Simulation summary

r2SCAN+rVV10 predicts that cation-codoped polar orthorhombic ZrO2 containing Sr (3.12% of cation sites) and Mo (3.12% of cation sites) (no applied stress, one SQS realization with cell contents Zr30SrMoO64) (remark: not checked against measurements) has a Hill bulk modulus of 187 GPa and a Hill shear modulus of 100 GPa.
r2SCAN+rVV10 gives monoclinic ZrO2 (P21/c) with compensating vacancies on 3.12% of the O sites and 12.5 cat.% La successively filling adjacent cation planes perpendicular to the b axis of the polar phase (Zr28La4O62 supercell, zero stress) (remark: not checked against measurements) a Hill bulk modulus of 174 GPa and a Hill shear modulus of 77 GPa.
r2SCAN meta-GGA gives vacancy-compensated Al-doped Pca2₁ ZrO2, Al on 6.25% of cation sites and vacancies on 1.56% of O sites (no applied stress, one SQS realization with cell contents Zr30Al2O63) (remark: not checked against measurements) a Hill bulk modulus of 192 GPa and a Hill shear modulus of 83 GPa.
GGA-PBEsol predicts that polar orthorhombic (Pca21) HfO2 with Yb on 12.5% of the cation sites and compensating vacancies on 3.12% of the O sites (stress-free, one quasi-random Hf28Yb4O62 cell) (remark: not checked against measurements) has a Hill bulk modulus of 206 GPa and a Hill shear modulus of 89 GPa.
r2SCAN meta-GGA predicts that cation-codoped polar orthorhombic ZrO2 containing Y (12.5% of cation sites) and Nb (12.5% of cation sites) (no applied stress, one SQS realization with cell contents Zr24Y4Nb4O64) (remark: not checked against measurements) has a Hill bulk modulus of 168 GPa and a Hill shear modulus of 94 GPa.
r2SCAN+rVV10 predicts that polar orthorhombic (Pca21) HfO2 with Sn on 6.25% of the cation sites and uncompensated vacancies on 1.56% of the O sites (stress-free, one quasi-random Hf30Sn2O63 cell) (remark: not checked against measurements) has a Hill bulk modulus of 208 GPa and a Hill shear modulus of 113 GPa.
r2SCAN+rVV10 gives monoclinic (P21/c) ZrO2 with N on 1.56% of the anion sites and F on 1.56% of the anion sites (Zr32O62NF supercell, zero stress) (remark: not checked against measurements) a Hill bulk modulus of 178 GPa and a Hill shear modulus of 92 GPa.
HSE06 hybrid DFT predicts that ZrO2 (polar orthorhombic, Pca2_1) co-doped with Al on 6.25% and Ga on 6.25% of cation sites, with charge-compensating vacancies on 3.12% of the O sublattice (no applied stress, one SQS realization with cell contents Zr28Al2Ga2O62) (remark: not checked against measurements; the polar phase is strongly distorted) has a Hill bulk modulus of 176 GPa and a Hill shear modulus of 74 GPa.
GGA-PBEsol predicts that polar orthorhombic (Pca21) Hf0.5Zr0.5O2 with La on 6.25% of the cation sites, Ge on 3.12% of the cation sites and compensating vacancies on 1.56% of the O sites (stress-free, one quasi-random Zr15Hf14La2GeO63 cell) (remark: not checked against measurements) has a Hill bulk modulus of 196 GPa and a Hill shear modulus of 90 GPa.
r2SCAN+rVV10 gives monoclinic ZrO2 (P21/c) with compensating vacancies on 1.56% of the O sites and 6.25 cat.% Al successively filling adjacent cation planes perpendicular to the b axis of the polar phase (Zr30Al2O63 supercell, zero stress) (remark: not checked against measurements) a Hill bulk modulus of 176 GPa and a Hill shear modulus of 79 GPa.
r2SCAN meta-GGA predicts that La-doped ferroelectric orthorhombic HfO2 (Pca2_1) with 12.5% of the cations substituted, the dopants clustered on neighboring sites and charge-compensating vacancies on 3.12% of the O sites (Hf28La4O62 supercell, zero stress) (remark: not checked against measurements; the polar phase is strongly distorted; uncertain, as one strain is very soft) has a Hill bulk modulus of 202 GPa and a Hill shear modulus of 87 GPa.
r2SCAN+rVV10 gives P21/c monoclinic HfO2 with cation-site Ta (12.5%) and anion-site N (6.25%) (no applied stress, one SQS realization with cell contents Hf28Ta4O60N4) (remark: not checked against measurements) a Hill bulk modulus of 215 GPa and a Hill shear modulus of 107 GPa.
r2SCAN+rVV10 predicts that vacancy-compensated Er-doped Pca2₁ HfO2, Er on 12.5% of cation sites and vacancies on 3.12% of O sites (no applied stress, one SQS realization with cell contents Hf28Er4O62) (remark: not checked against measurements) has a Hill bulk modulus of 214 GPa and a Hill shear modulus of 94 GPa.
HSE06 hybrid DFT gives ZrO2 (polar orthorhombic, Pca2_1) co-doped with Al on 12.5% and Ti on 6.25% of cation sites, with charge-compensating vacancies on 3.12% of the O sublattice (no applied stress, one SQS realization with cell contents Zr26Al4Ti2O62) (remark: not checked against measurements; the polar phase is strongly distorted; uncertain, as one strain is very soft) a Hill bulk modulus of 79 GPa and a Hill shear modulus of 38 GPa.
HSE06 hybrid DFT gives Hf0.5Zr0.5O2 (polar orthorhombic, Pca2_1) co-doped with La on 3.12% and Y on 3.12% of cation sites, with charge-compensating vacancies on 1.56% of the O sublattice (no applied stress, one SQS realization with cell contents Hf15Zr15LaYO63) (remark: not checked against measurements) a Hill bulk modulus of 203 GPa and a Hill shear modulus of 104 GPa.
r2SCAN meta-GGA predicts that vacancy-compensated Gd-doped Pca2₁ ZrO2, Gd on 6.25% of cation sites and vacancies on 1.56% of O sites (no applied stress, one SQS realization with cell contents Zr30Gd2O63) (remark: not checked against measurements) has a Hill bulk modulus of 205 GPa and a Hill shear modulus of 95 GPa.